Calculated properties

Compound; Case; Theory; Result
zinc blende Al0.67Sc0.33N with As on 8.33% of the anion sites; stress-free, one quasi-random Al32Sc16N44As4 cell; r2SCAN+rVV10; "Bader charge of Al (average) 2.46 e; Bader charge of Sc (average) 1.88 e; Bader charge of N (average) -2.27 e; Bader charge of As (average) -2.15 e"
antipolar orthorhombic (Pbca) HfO2 co-doped with 3.12 cat.% Al and 3.12 cat.% P; stress-free, one quasi-random Hf30AlPO64 cell; r2SCAN+rVV10; "Bader charge of Al (average) 2.60 e; Bader charge of Hf (average) 2.73 e; Bader charge of P (average) 3.83 e; Bader charge of O (average) -1.38 e"
rs-AlN with 8.33 cation% In and 8.33 cation% Gd; stress-free, one quasi-random Al40In4Gd4N48 cell; r2SCAN+rVV10; "Bader charge of Al (average) 2.52 e; Bader charge of Gd (average) 1.89 e; Bader charge of In (average) 1.70 e; Bader charge of N (average) -2.40 e"
Mg-Hf co-doped h-BN-like Al0.75Sc0.25N (8.33% Mg, 8.33% Hf of cation sites), constrained to be planar; stress-free, one quasi-random Al28Sc12Hf4Mg4N48 cell; r2SCAN+rVV10; "Bader charge of Al (average) 2.51 e; Bader charge of Hf (average) 2.35 e; Bader charge of Sc (average) 1.89 e; Bader charge of Mg (average) 1.70 e; Bader charge of N (average) -2.27 e"
Pca2₁ Hf0.5Zr0.5O2 with Al on 6.25% and Ta on 6.25% of the cation sites; clamped to the polar phase's (001) plane at +2% biaxial strain, in its own lowest orientation, one quasi-random Hf14Zr14Al2Ta2O64 cell; r2SCAN+rVV10; "Bader charge of Al (average) 2.60 e; Bader charge of Hf (average) 2.73 e; Bader charge of Zr (average) 2.69 e; Bader charge of Ta (average) 3.04 e; Bader charge of O (average) -1.36 e"
planar-constrained layered-hexagonal Al0.75Sc0.25N:As (As on 8.33% of anion sites); stress-free, one quasi-random Al36Sc12N44As4 cell; r2SCAN+rVV10; "Bader charge of Al (average) 2.49 e; Bader charge of Sc (average) 1.85 e; Bader charge of N (average) -2.36 e; Bader charge of As (average) -2.02 e"